1. TaVN in P3m1, neutral vanadium-site vacancy, 27-atom supercell: OFR2 average DOS within approximately ±0.4 eV of the Fermi level 0.516 states/eV per atom
2. Pd9Sn2Bi in P4/mmm, neutral Sn-site vacancy, 24-atom supercell: r²SCAN average DOS within approximately ±0.4 eV of the Fermi level 0.565 states/eV per atom
3. Sr4Mg4GaSiSn2 in Pm: r²SCAN+rVV10 average DOS within approximately ±0.4 eV of the Fermi level 0.263 states/eV per atom
4. La2IrAgZn in P-1: rev-vdW-DF2 average DOS within approximately ±0.4 eV of the Fermi level 0.672 states/eV per atom
5. VCo3 in Pm-3m, Al atom occupying a Co lattice site, 1 of 24 replaced: GGA-PBEsol average DOS within approximately ±0.4 eV of the Fermi level 0.959 states/eV per atom
6. Ba2MgAu3Zn4 in P-4m2: HSE average DOS within approximately ±0.4 eV of the Fermi level 0.451 states/eV per atom
7. distrontium cuprate in Immm, Ag atom occupying a Sr lattice site, 1 of 10 replaced: r²SCAN average DOS within approximately ±0.4 eV of the Fermi level 0.100 states/eV per atom
8. Sc4IrCo2 in R-3m, Al substituting for Co, 1 in 8: r²SCAN+rVV10 average DOS within approximately ±0.4 eV of the Fermi level 0.565 states/eV per atom
9. V14MoIr in P4/mmm, neutral vanadium-site vacancy (site 3 of 5), 32-atom supercell: HISS average DOS within approximately ±0.4 eV of the Fermi level 0.852 states/eV per atom
10. In2Ga5GeP2Sb6 in P1, dopants on mutually distant sites: vdW-DF-C09 average DOS within approximately ±0.4 eV of the Fermi level 0.151 states/eV per atom
11. ScVFe4 in F-43m, W atom occupying a Sc lattice site, 1 of 4 replaced: mBEEF (remark: doubtful) average DOS within approximately ±0.4 eV of the Fermi level 0.891 states/eV per atom, spin polarization ratio near the Fermi energy -30.88 %, net spin magnetic moment per cell 24.75 μB, maximum local spin moment 2.473 μB
12. Nb2Mo16C9 in C2/m, close pair: GGA-PBEsol average DOS within approximately ±0.4 eV of the Fermi level 0.597 states/eV per atom, pair interaction energy (negative = attractive) 0.053 eV
13. CrNi3 in P4/mmm: HSE average DOS within approximately ±0.4 eV of the Fermi level 0.801 states/eV per atom
14. CrIn2Se4 in Imma: GGA-PBEsol average DOS within approximately ±0.4 eV of the Fermi level 0.313 states/eV per atom, spin polarization ratio near the Fermi energy -1.56 %, maximum local spin moment 3.039 μB
15. NbIrZn in P-62m: LDA average DOS within approximately ±0.4 eV of the Fermi level 0.740 states/eV per atom
16. tetragonal Cu3AsS4: PBEsol+D3(BJ) average DOS within approximately ±0.4 eV of the Fermi level 0.252 states/eV per atom